[r2SCAN+rVV10] Hf3N2 (space group R-3c, rhombohedral): density = 13.64 g/cm^3, energy relative to the most stable decomposition products = 54 meV per atom, atomisation energy per atom = 7.56 eV per atom, N(EF) = 0.31 per eV per atom
[DFT (PBEsol)] ZrTi3Re4 (space group Im-3m, cubic): density = 13.23 g/cm^3, energy relative to the most stable decomposition products = 110 meV per atom, N(EF) = 0.69 per eV per atom
[r2SCAN meta-GGA] Pt3In2 (space group P63/mmc, hexagonal): density = 14.35 g/cm^3, energy relative to the most stable decomposition products = -34 meV per atom, atomisation energy per atom = 4.95 eV per atom, N(EF) = 0.14 per eV per atom
[r2SCAN meta-GGA] NaYC3 (space group Pmmn, orthorhombic): density = 3.00 g/cm^3, energy relative to the most stable decomposition products = 150 meV per atom, atomisation energy per atom = 5.71 eV per atom, N(EF) = 0.07 per eV per atom
[r2SCAN meta-GGA] CuBeAlSi2S7 (space group P31, trigonal): density = 2.45 g/cm^3, energy relative to the most stable decomposition products = 87 meV per atom, atomisation energy per atom = 4.26 eV per atom
[r2SCAN+rVV10] Tl2BeIn4F8 (space group P-4n2, tetragonal): density = 5.44 g/cm^3, energy relative to the most stable decomposition products = 69 meV per atom, atomisation energy per atom = 3.94 eV per atom
[DFT (PBEsol)] Ca4Pb3Sn (space group P4/mmm, tetragonal): density = 6.64 g/cm^3, energy relative to the most stable decomposition products = 6 meV per atom, N(EF) = 0.32 per eV per atom
[r2SCAN+rVV10] In3ClF2 (space group P21/m, monoclinic): density = 5.26 g/cm^3, energy relative to the most stable decomposition products = 33 meV per atom, atomisation energy per atom = 3.40 eV per atom
[r2SCAN+rVV10] Sb4As3 (space group R-3m, rhombohedral): density = 6.32 g/cm^3, energy relative to the most stable decomposition products = 18 meV per atom, atomisation energy per atom = 2.89 eV per atom, N(EF) = 0.10 per eV per atom
[r2SCAN meta-GGA] Y2O2(O2) (space group P-3m1, trigonal): density = 4.91 g/cm^3, atomisation energy per atom = 6.37 eV per atom
[r2SCAN meta-GGA] Hf6BSb2 (space group P-62m, hexagonal): density = 12.41 g/cm^3, energy relative to the most stable decomposition products = -12 meV per atom, atomisation energy per atom = 6.07 eV per atom, N(EF) = 0.27 per eV per atom
[r2SCAN meta-GGA] TaRu2Zn (space group Fm-3m, cubic): density = 12.86 g/cm^3, energy relative to the most stable decomposition products = 8 meV per atom, atomisation energy per atom = 5.90 eV per atom, N(EF) = 0.83 per eV per atom
[r2SCAN meta-GGA] Hf2B2C (space group R-3m): density = 11.85 g/cm^3, energy relative to the most stable decomposition products = 34 meV per atom, atomisation energy per atom = 7.59 eV per atom, N(EF) = 0.09 per eV per atom
[r2SCAN meta-GGA] MgV3Si2O8 (space group R-3m, rhombohedral): density = 4.40 g/cm^3, energy relative to the most stable decomposition products = 16 meV per atom, atomisation energy per atom = 6.13 eV per atom
[DFT (PBEsol)] Ta3V2Cr4 (space group Imma, orthorhombic): density = 11.38 g/cm^3, energy relative to the most stable decomposition products = -2 meV per atom, N(EF) = 0.57 per eV per atom
[r2SCAN meta-GGA] Ta4Ni3B2 (space group P-62m, hexagonal): density = 13.38 g/cm^3, energy relative to the most stable decomposition products = 426 meV per atom, atomisation energy per atom = 6.60 eV per atom, N(EF) = 0.64 per eV per atom
[r2SCAN meta-GGA] Ba(BF4)2 (space group Pnn2, orthorhombic): density = 2.70 g/cm^3, atomisation energy per atom = 5.39 eV per atom
[r2SCAN meta-GGA] CaTi3N4 (space group R-3m, rhombohedral): density = 4.78 g/cm^3, energy relative to the most stable decomposition products = 13 meV per atom, atomisation energy per atom = 6.19 eV per atom, N(EF) = 0.26 per eV per atom
[r2SCAN meta-GGA] B2 NiAl (space group Pm-3m): density = 6.06 g/cm^3, energy relative to the most stable decomposition products = -57 meV per atom, atomisation energy per atom = 4.80 eV per atom, N(EF) = 0.39 per eV per atom [experiment: density = 5.86 g/cm³]
[r2SCAN meta-GGA] YNi2Si2 (space group P4/nmm, tetragonal): density = 5.93 g/cm^3, energy relative to the most stable decomposition products = -59 meV per atom, atomisation energy per atom = 5.42 eV per atom, N(EF) = 0.50 per eV per atom
[r2SCAN meta-GGA] V2Be3Si (space group P63/mmc, hexagonal): density = 4.30 g/cm^3, energy relative to the most stable decomposition products = -113 meV per atom, atomisation energy per atom = 4.70 eV per atom, N(EF) = 0.23 per eV per atom
[r2SCAN meta-GGA] HfTaNi2Al2 (space group Cmc21): density = 10.15 g/cm^3, energy relative to the most stable decomposition products = 76 meV per atom, atomisation energy per atom = 5.64 eV per atom, N(EF) = 0.79 per eV per atom
[r2SCAN+rVV10] YSc2Te3 (space group P63/mmc, hexagonal): density = 5.85 g/cm^3, energy relative to the most stable decomposition products = 61 meV per atom, atomisation energy per atom = 4.75 eV per atom, N(EF) = 0.41 per eV per atom
[r2SCAN meta-GGA] W8Ge (space group R-3, rhombohedral): density = 18.13 g/cm^3, energy relative to the most stable decomposition products = 121 meV per atom, atomisation energy per atom = 7.39 eV per atom, N(EF) = 0.51 per eV per atom
[r2SCAN meta-GGA] Hf3TaN (space group Pm-3m, cubic): density = 13.86 g/cm^3, energy relative to the most stable decomposition products = 82 meV per atom, atomisation energy per atom = 7.13 eV per atom, N(EF) = 0.50 per eV per atom
[r2SCAN meta-GGA] Ti5SnN2 (space group Cmmm, orthorhombic): density = 5.76 g/cm^3, atomisation energy per atom = 5.70 eV per atom, N(EF) = 0.581 per eV per atom
[r2SCAN meta-GGA] In3SnO6 (space group R-3, rhombohedral): density = 6.88 g/cm^3, energy relative to the most stable decomposition products = 107 meV per atom, atomisation energy per atom = 4.45 eV per atom, N(EF) = 0.09 per eV per atom
[r2SCAN meta-GGA] LiCuMg3S4 (space group R3m, rhombohedral): density = 3.04 g/cm^3, energy relative to the most stable decomposition products = 26 meV per atom, atomisation energy per atom = 3.87 eV per atom
[r2SCAN meta-GGA] Hf6CoGeSb (space group P-6, hexagonal): density = 12.44 g/cm^3, energy relative to the most stable decomposition products = 24 meV per atom, atomisation energy per atom = 6.00 eV per atom, N(EF) = 0.66 per eV per atom
[r2SCAN meta-GGA] Nb2WB2 (space group P4/mbm): density = 10.60 g/cm^3, energy relative to the most stable decomposition products = -6 meV per atom, atomisation energy per atom = 7.33 eV per atom, N(EF) = 0.25 per eV per atom
[r2SCAN meta-GGA] Sc2Mg2Pt (space group I4/mmm): density = 5.26 g/cm^3, energy relative to the most stable decomposition products = 66 meV per atom, atomisation energy per atom = 3.99 eV per atom, N(EF) = 0.46 per eV per atom
[DFT (PBEsol)] YBiHf2O8 (space group P-1, triclinic): density = 8.55 g/cm^3, energy relative to the most stable decomposition products = 33 meV per atom